Simulation summary

Sc10Al4O3 (I4/mmm) / r²SCAN / rigidity modulus: 40 GPa / Young's modulus: 106 GPa
V2Cr2C3 (C2/m) / r²SCAN / rigidity modulus: 137 GPa / Young's modulus: 334 GPa
AsTeS2 (P1) / r²SCAN+D4 / rigidity modulus: 4 GPa / Young's modulus: 10 GPa
Mg7Au2Sn (I4/mmm) / r²SCAN / rigidity modulus: 29 GPa / Young's modulus: 74 GPa
ordered Mg1.5Hg0.5Au (P4/mmm) / r²SCAN / rigidity modulus: 31 GPa / Young's modulus: 81 GPa
ScTiNi2Sn2 (R3m) / r²SCAN+rVV10 / rigidity modulus: 58 GPa / Young's modulus: 151 GPa
GdNi3 (R-3m) / r²SCAN / rigidity modulus: 59 GPa / Young's modulus: 154 GPa
CaAg2Te2 (P-3m1) / r²SCAN / rigidity modulus: 16 GPa / Young's modulus: 42 GPa
LiCr(PO4)F (P-1) / r²SCAN+rVV10 / rigidity modulus: 60 GPa / Young's modulus: 149 GPa
Sc4As3S (Pm-3m) / r²SCAN / rigidity modulus: 67 GPa / Young's modulus: 162 GPa
GeSb2Te4 (R3m) / r²SCAN+rVV10 / rigidity modulus: 22 GPa / Young's modulus: 53 GPa
MgInGaO4 (R3m) / r²SCAN / rigidity modulus: 67 GPa / Young's modulus: 177 GPa
KPd4F12 (R-3) / r²SCAN / rigidity modulus: 24 GPa / Young's modulus: 60 GPa
EuIr2P2 (P3221) / r²SCAN / rigidity modulus: 55 GPa / Young's modulus: 146 GPa
Sr2CuO2Br (R-3m) / r²SCAN+U+rVV10 / rigidity modulus: 20 GPa / Young's modulus: 54 GPa
Fe4Zn (Fmmm) / r²SCAN / rigidity modulus: 62 GPa / Young's modulus: 164 GPa
Fe3CoAl4 (P4/mmm) / r²SCAN / rigidity modulus: 99 GPa / Young's modulus: 243 GPa
SrAu2Ga2 (P4/nmm) / r²SCAN / rigidity modulus: 24 GPa / Young's modulus: 66 GPa
LiNiRhF6 (P42nm) / r²SCAN+U / rigidity modulus: 33 GPa / Young's modulus: 88 GPa
GdCu4Ga (Cmmm) / r²SCAN / rigidity modulus: 54 GPa / Young's modulus: 140 GPa
NiPdSn2 (Pmc21) / r²SCAN / rigidity modulus: 36 GPa / Young's modulus: 97 GPa
Mg3Ta2O8 (I41/a) / r²SCAN / rigidity modulus: 51 GPa / Young's modulus: 135 GPa
Ca2(CN2)F2 (P-3m1) / r²SCAN+rVV10 / rigidity modulus: 16 GPa / Young's modulus: 45 GPa
GdFeO3-type BiMnO3 / r²SCAN+U / rigidity modulus: 61 GPa / Young's modulus: 161 GPa